DFT results

Calculations on MgZn3O4(100) [Imm2] (3.5 Å film) with GGA-PBEsol yield a conduction band minimum below the vacuum level of 3.85 eV. Calculations on Cu2Al3(10-10) [P-3m1] (7.2 Å film) with GGA-PBE yield a γ_surf of 1.38 J m-2. With DFT-LDA, we obtain for the point defect Br_Se in SrMgSe2 [R-3m] (under -1.5% of biaxial strain in the (0001) plane ({111} on the underlying cubic axes), 25% Br) (remark: doubtful) a total spin moment per cell of 0.103 Bohr magnetons and a maximum site-projected spin moment of 0.060 Bohr magnetons. With GGA-PBE, we obtain for Pb3CdS4(11-20) [R-3m] (8.2 Å film) a γ_surf of 0.23 J m-2. With MACE-MPA-0 (machine-learned potential), we obtain for a neutral Cu interstitial in GaAl2PAs2 [P3m1] (24-atom cell, from the pure elements) a formation enthalpy of 1.22 eV. Calculations on CoNi [P4/mmm] with PET-OMat-S (machine-learned potential) yield a mean atomic volume of 10.8 A^3/atom. Calculations on Si2CO6 [C222] with MACE-MPA-0 (machine-learned potential) yield a mean atomic volume of 11.8 A^3/atom. Calculations on HfTiN2 [Pmmn] with GGA-PBEsol yield a N(E) within ~0.2 eV of EF of 0.357 states/eV per atom. With HSE06@PBE, we obtain for the (010) surface of GaAl2P3 [Imm2] (5.8 Å film) a conduction band minimum below the vacuum level of 4.79 eV. Calculations on InGaAsSb [Pmm2] with GGA-PBE yield a length of lattice vector a of 4.375 Å, a b-axis length of 4.397 Å, a lattice parameter c of 12.37 Å, a D_calc of 5.321 g/cm³, an average nearest-neighbour interatomic distance of 2.655 Å and a minimum interatomic distance of 2.564 Å. With HSE, we obtain for a nanosheet of ScHO2 [Cmc21] (2 layers) a conduction band minimum below the vacuum level of 0.89 eV. Calculations on the point defect Hf_Ta (site 2 of 2) in Ta3Nb2C5 [C2/m] (11.1% Hf) with r²SCAN yield a N(E) within ~0.4 eV of EF of 0.317 states/eV per atom.